crystal & space group & system & theory & remark & result \\
\hline
reaction SiH3CH3* → SiH2CH3* + H* on Si-terminated MnP-type RhSi(011) (axes b < a < c) precovered with 4.4 PF3 per nm² & - & slab area 1.58 × 10⁻¹⁴ cm² per cell & RPBE//rev-vdW-DF2 & the reactant is unbound in this method, so this means little & activation energy from the adsorbed reactant 0.76 eV \\
ordered Hf$_{0.5}$Zr$_{0.5}$O$_{2}$ & Pc & W–vacancy defect pair ($\mathrm{W_{Hf}}$–$\mathrm{V_{O}}$), polar orthorhombic phase, Hf and Zr in alternate (001) planes, charge -1, spin 1/2, on the O site with 1 Hf and 2 Zr at a mean 2.11 Å, about C1 symmetry, nucleus: Zr with 6 O at 2.02 to 2.27 Å, 3.1 Å from the atom with the most spin & r²SCAN on HSE06 geometries & hardly checked against measurements for such a metal; this charge is never the stable one; the ground state is unsure; the isotropic part lacks core polarization; in a test radical the isotropic part was over 25% off the all-electron value & Zr-91 spin-dipolar hyperfine constant A$_{dip}$ (A∥ = A$_{iso}$ + 2A_dip) -2.16 MHz \\
zinc-blende Si$_{0.5}$Ge$_{0.5}$ & - & Au replacing Si, ordered alloy, lowest-energy configuration for each charge state & HSE06 & the spin is unsure; not checked against measurements & relaxation volume at charge +1, Fermi level at the top of the valence band 5.3 Å³; relaxation volume of the defect with charge +1, electron chemical potential at the CBM 2.5 Å³; minimum dE_f/dε over defect orientations for biaxial tensile strain in the (001) plane, q = +1, E$_{F}$ at the VBM -114 meV/%; biaxial strain coefficient of the defect formation energy ((001) plane, tensile positive), highest value over all orientations, charge state +1, Fermi energy at the valence-band edge 119 meV/%; strain derivative of the defect formation energy for uniaxial stress along [110] (tensile strain positive), charge state +1, E$_{F}$ at the VBM, minimum over defect orientations -55 meV/%; max ∂E$_{form}$/∂ε for [110] uniaxial stress, tension positive, maximum taken over orientations, charge state q = +1, ε$_{F}$ = VBM 57 meV/% \\
Pt(111), with a quarter layer of O in fcc hollows (2×2) & - & surface Pt atom (bonded to 9 Pt, and to Cl of the adsorbate; 1.2 Å below the adsorbate-free surface's top heavy atom) beside reacted SiMe3Cl (split into C3H9Si (on O) and Cl (on Pt)), coverage 0.94 per nm² & RPBE ΔSCF on r²SCAN+rVV10 geometries & its lab check passed, but had no case like this; other products may be lower & Pt 4f7/2 core-level binding energy (CLBE, Fermi-level reference, aligned to one measured peak) 71.20 eV; platinum 4f7/2 core-electron binding energy shift (ΔCEBE) from the same level in the substrate 0.14 eV \\
triclinic ordered GeSe$_{0.75}$S$_{0.25}$ & P$\bar{1}$ & Si replacing S, ordered compound, μ$_{i}$ set to the pure elements & HSE06 & not checked against measurements & formation energy for E$_{F}$ in the middle of the band gap 2.36 eV; ground-state defect charge for E$_{F}$ − E$_{V}$ = E$_{g}$/2 -2 e; energy of formation for net charge +2 with the electron chemical potential at the VBM 2.07 eV; energy of formation for net charge 0 with the electron chemical potential at the VBM 2.61 eV; energy of formation for net charge -2 with the electron chemical potential at the VBM 3.82 eV \\
reaction Rh(MeCp)* → Rh(cyclo[C(CH2)CHCHCHCH])* + H* on Rh(100) & - & - & rev-vdW-DF2 & this method puts whole depositions too far uphill; a ligand is bound by another atom than usual; an adsorbate's ring lies on the surface, and has nearly left its metal & ΔE$_{rxn}$ (species adsorbed separately) -0.45 eV \\
gaseous Ti(NCO)(OMe)3 & - & name: (isocyanato)trimethoxotitanium & binary-encounter-Bethe (BEB) theory on G0W0 levels//ωB97X-D3(BJ) & not checked against measurements & total cross section for ionization by electron impact at 100 eV 22.5 Å²; total cross section for ionization by electron impact at 200 eV 18.8 Å²; total cross section for ionization by electron impact at 500 eV 11.5 Å²; total cross section for ionization by electron impact at 1000 eV 7.07 Å² \\
α-Al$_{2}$O$_{3}$ & R$\bar{3}$c & Ca–F defect pair ($\mathrm{Ca_{Al}}$–$\mathrm{F_{O}}$), charge 0, atom: Ca with 5 O at 2.06 to 2.28 Å and 1 F at 2.09 Å, part of the defect & r2SCAN & - & QTAIM atomic charge of Ca in the ground state 1.51 e \\
transition state of neutral hydrolysis of the Ge-Si bond in GeH$_{2}$(SiH$_{3}$)-SiH$_{3}$ (SiGe cluster) in aqueous solution & - & no further explicit waters, etchant at 1 mol/L, direct path with no adduct; at this point: Ge-O forms, Ge-Si breaks and H transfer & B3LYP-D4/C-PCM & - & r(Ge–Si_leaving) 3.108 Å; unsigned wavenumber of the imaginary mode 214 cm-1; Ge···O distance for the bond being formed 2.051 Å; ∠(forming bond, bond to LG) 73 deg \\
loss of one H atom from adsorbed CH$_{3}$C(CH)NCCHN to the Co/Si-terminated CoSi$_{2}$(110) surface, leaving CH$_{2}$C(CH)NCCHN* and H* & - & - & optB88-vdW//rev-vdW-DF2 & the same calculation in rev-vdW-DF2 missed its lab check & activation energy from the adsorbed reactant 1.01 eV \\
monoclinic HfO$_{2}$ & P2$_{1}$/c & Ca–W defect pair ($\mathrm{Ca_{Hf}}$–$\mathrm{W_{Hf}}$), defect charge of 0 & r2SCAN & such values missed their lab check & initial-state ΔBE(O 1s) vs. defect-free crystal (single atom at r = 3.1 Å from defect center) 0.26 eV; initial-state ΔBE(O 1s) vs. defect-free crystal (single atom at r = 3.2 Å from defect center) -0.35 eV; initial-state ΔBE(O 1s) vs. defect-free crystal (single atom at r = 3.3 Å from defect center) 0.54 eV; initial-state ΔBE(O 1s) vs. defect-free crystal (single atom at r = 3.5 Å from defect center) -0.49 eV; initial-state ΔBE(O 1s) vs. defect-free crystal (single atom at r = 3.7 Å from defect center) 0.52 eV; initial-state ΔBE(O 1s) vs. defect-free crystal (single atom at r = 4.0 Å from defect center) -0.49 eV \\
zinc blende GaN co-doped with 6.25% Zn and 2.08% W on the cation sites & - & stress-free, Ga$_{44}$Zn$_{3}$WN$_{48}$ SQS supercell, one configuration & PBEsol & not checked against measurements & total energy difference with respect to the wurtzite phase 1.0 meV per formula unit \\
amorphous mixed oxide of indium, gallium and zinc in the atomic proportions 10:1:1 & - & O atom (bonded to 3 In and 1 Zn; 3.27 Å from the defect) at an O vacancy holding two H (charge +2; as one H on metal and a hydroxyl; the missing O was bonded to 2 Ga and 1 Zn; nearest metals Ga at 1.8 Å, Zn at 1.9 Å, Ga at 2.8 Å, Ga at 3.2 Å and In at 3.5 Å) & LAK on r²SCAN geometries & such values missed their lab check; a learned potential made the glass & nuclear quadrupole coupling constant C_Q of ¹⁷O 1.65 MHz \\
a-InGaZnO$_{4}$ (cooling rate 270 K/ps) & - & random O atom, defect-free & r²SCAN with half a core hole & such values missed their lab check; a learned potential made the glass & mean O K-edge absorption onset over the 7 sites bonded to 1 In, 1 Ga and 2 Zn (cross-section threshold 0.25 Mb, 1 eV broadening, calibrated to the measured ZnO peak) 532.22 eV; mean O K-edge absorption threshold energy over the 5 sites coordinated to 1 In and 3 Zn (defined at 0.25 Mb, 1 eV broadening, energy axis calibrated on the measured ZnO peak) 531.67 eV; O K-edge NEXAFS centroid position (528 to 548 eV, broadened by 1 eV, energy axis calibrated on the experimental ZnO peak, mean of 64 absorbing sites) 538.76 eV; lowest O K-edge XAS centroid among 64 sites (528–548 eV window, 1 eV broadening, aligned to the experimental peak of ZnO) 537.98 eV; center of gravity of the O K-edge absorption spectrum between 528 and 548 eV (broadened by 1 eV, calibrated against the measured peak of ZnO, highest of 64 sites) 539.34 eV \\
(101) surface of α-cristobalite SiO$_{2}$ bearing 2.4 trimethylsiloxy and 2.4 OH groups per nm² & - & etch step (*O)Si(CH3)3 + HF(g) + MeOH(g) → (*O)SiF(CH3)2 + CH3OH(g) + CH4(g) (HF replacing CH3, with MeOH as the proton's relay), periodic surface cell, 1.63 nm² in area & RPBE//r²SCAN+rVV10 & not checked against measurements; a better way to the gas may need less & ΔE$_{des}$ for both gaseous products -0.24 eV \\
dissociative electron attachment to gas-phase FeBr$_{2}$(CO)$_{2}$ producing FeBr$_{2}$(CO)⁻ and CO & - & - & CCSD(T)//ωB97X-D3(BJ) & not checked against measurements; spin-contaminated & thermochemical threshold at 0 K -1.99 eV \\
aqueous SiF$_{3}$-OSi(OH)$_{3}$ + F⁻ reaction (Si–O cleavage, SiO$_{2}$ cluster model) & - & 4 additional explicit water molecules, 1 M etchant, associative mechanism & ωB97M-V/C-PCM//B3LYP-D4 & this method missed its lab check & Gibbs free energy of the fourth intermediate (adduct) relative to the separated reactants at 25 °C -24.2 kJ mol⁻¹; Gibbs energy change from the separated reactants to the fifth transition state (Si–O bond rupture) at 25 °C -18.7 kJ mol⁻¹; G(product complex) − G(separated reactants) at 25 °C -39.7 kJ mol⁻¹ \\
reaction Ta((CH3)3CN)(N(CH3)2)2* → Ta((CH3)3CN)(N(CH3)2)* + N(CH3)2* on N-terminated ε-TaN(10-11) & - & - & optB88-vdW//rev-vdW-DF2 & this method puts whole depositions too far uphill & ΔE$_{rxn}$ (species adsorbed separately) -0.08 eV \\
Ni(EtCp)2 adsorbed on Al-terminated Ni2Al3(10-11) & - & - & detailed balance with unit sticking on r²SCAN+rVV10//rev-vdW-DF2 & the same calculation in rev-vdW-DF2 missed its lab check on binding energies & desorption rate constant at 200 °C, log10(k/s⁻¹) 1.4; desorption rate constant at 300 °C, log10(k/s⁻¹) 4.7; desorption rate constant at 400 °C, log10(k/s⁻¹) 6.9 \\
2H-MoTe2 (P63/mmc) with Si on 2.08% of the Te sites (5.4×10²⁰ cm⁻³) & - & bulk layered crystal, periodic array of neutral dopants, at the undoped r2SCAN+rVV10 lattice, no spin-orbit coupling & TASK on r²SCAN+rVV10 geometries & not checked against measurements & VBM shift upon doping, with host-core alignment -0.019 eV; spectral weight P$_{Km}$(k) of the valence band edge state 95 %; Si character of the VBM 0.1 %; shift of the conduction band minimum on doping, referenced to the host atomic cores -0.006 eV; Bloch character retained by the conduction band edge 90 %; proportion of the CBM wavefunction residing on Si 0.2 % \\
amorphous mixed oxide of indium, gallium and zinc in the atomic proportions 1:4:1 & - & Ga atom (neighbours O at 1.86, 1.96, 2.01 and 2.03 Å; H at 1.57 Å; nearest metal Ga at 2.90 Å; 1.57 Å from the defect) at an O vacancy with one H 2.6 Å away (charge -1; as H on metal; the missing O was bonded to 1 In and 2 Ga; the metals nearest to the vacant site are Ga at 1.4 Å, In at 1.9 Å, Ga at 2.1 Å, Zn at 3.1 Å and Ga at 3.4 Å) & HSE06 ΔSCF on r²SCAN geometries & not checked against measurements; a learned potential made the glass; metals trap two of the electrons, and in HSE06 such forms are almost never as stable as charge +1; without the cell's charged background, about 0.2 eV higher per unit of positive charge & Ga 2p BE shift vs. mean Ga BE of the defect-free film -0.79 eV \\
YAG (Al$_{5}$Y$_{3}$O$_{12}$) & - & Pd replacing Y, using elemental reference phases for the atomic chemical potentials & HSE06 & a hybrid suits this metal reservoir poorly; not checked against measurements & formation energy for E$_{F}$ in the middle of the band gap 9.75 eV; ground-state defect charge for E$_{F}$ − E$_{V}$ = E$_{g}$/2 -1 e; energy of formation for net charge +2 with the electron chemical potential at the VBM 8.85 eV; energy of formation for net charge +1 with the electron chemical potential at the VBM 9.27 eV; energy of formation for net charge 0 with the electron chemical potential at the VBM 10.56 eV; energy of formation for net charge -1 with the electron chemical potential at the VBM 12.89 eV \\
amorphous GaZnO_x (Ga/Zn = 1/2) & - & O atom (neighbours Ga at 1.86 Å (which has 4 O), Zn at 1.97 Å (4 O), Zn at 2.01 Å (4 O), Zn at 2.34 Å (4 O); 1.54 Å from the defect) at an O vacancy (charge +2; the missing O was bonded to 2 Ga and 2 Zn; nearest metals Zn at 1.6 Å, Zn at 2.1 Å, Ga at 2.4 Å, Ga at 2.9 Å and Zn at 3.1 Å), broadening of 1 eV, energy axis shifted so the ZnO peak matches experiment & r²SCAN with half a core hole & not checked against measurements; a learned potential made the glass; includes a lasting rearrangement of the glass & O K-edge XANES peak height (absolute cross section, peak 1 of 3) 1.32 Mb; maximum cross-section σ$_{max}$ of O K-edge absorption peak 2 of 3 0.99 Mb; σ$_{abs}$ at the 3rd of 3 O K-edge peaks 0.65 Mb \\
H$_{3}$PO$_{4}$-aided hydrolysis (aq) of Si-O in SiF$_{2}$-O, ring SiF$_{2}$O(SiH$_{2}$O), strained SiO$_{2}$ cluster model & - & 3 additional explicit waters, etchant concentration 1 mol/L, associative mechanism, alternative to the lowest-energy path located & PBE0-D3(BJ)/SMD//B3LYP-D4 & this method missed its lab check; rough, as a constrained structure stands in for a saddle & largest free energy barrier at 25 °C measured from the reactants or any preceding minimum 26.0 kJ mol⁻¹ \\
Al$_{2}$MgO$_{4}$ spinel & Fd$\bar{3}$m & Ag at an interstitial site & r²SCAN with HSE06 band edges & a lower state may be missing; a charge may not be stable; the carriers may be the host's own; a further charge may be stable & maximum stable charge state, q$_{max}$ 4 e \\
H$_{2}$O$_{2}$ precursor or reactant on an unpassivated β-Si$_{3}$N$_{4}$(0001) surface & - & coverage 0.67 per nm², reacted: split into 2 × OH (on Si), 1 O-O bond opened & ωB97M-V//r²SCAN+rVV10 & not checked against measurements; the surface is metastable, as it has a lower form; other products may be lower & adsorption energy of the reacted state relative to the gas-phase molecule (negative if exothermic) -6.11 eV \\
ZnF$_{2}$(110) slab with one more ZnF$_{2}$ unit & - & ligand transfer F* + AlCl(CH3)2 → CH3* + AlFCl(CH3), which hands CH3 to the added Zn atom (originally bonded to 5 F), periodic surface cell, 1.65 nm² in area & r²SCAN+rVV10 & not checked against measurements & ΔE$_{min}$ of the bound states found relative to the separated reactants -3.38 eV \\
orthorhombic ZrSi$_{2}$ & Cmcm & Os replacing Si, most stable of the symmetry-inequivalent sites & r2SCAN & not checked against measurements & solution energy of Os relative to bulk Os and bulk Si 1.27 eV \\
trigonal W$_{2}$C & P$\bar{3}$1m & Au replacing C, most stable of the symmetry-inequivalent sites & PBEsol on r²SCAN geometries & not checked against measurements & solution energy of Au relative to bulk Au and diamond 6.12 eV \\
β-Ga2O3 & C2/m & N on O's site next to interstitial H, on the O site with 3 Ga neighbours at a mean 1.87 Å, net spin 1 μB at charge +1 and 0 μB at charge 0, in a metastable form at charge 0 & HSE06 & one charge is never the lowest (negative U); such barriers missed their lab check, and real ones can be far lower & height of the crossing point above the initial-state minimum in the configuration coordinate diagram, electron capture at q = +1 0.05 eV; electron capture barrier from Marcus theory (initial charge state +1) 0.05 eV \\
diffusion of the interstitial F along the (211) twin boundary in C11b WSi2 & - & - & RPBE & not checked against measurements; some host atoms leave their sites in the lowest form & defect formation energy at the boundary minus that of the same defect in bulk WSi$_{2}$ -3.02 eV \\
one Tl interstitial in porous carbon-doped oxide (SiCOH) with a methyl-to-Si ratio of 2/3 & - & ground-state site in each structural model, averaged over models & r2SCAN & not checked against measurements; the glass is a bond-switching model & (0/+1) CTL above the VBM 4.36 eV \\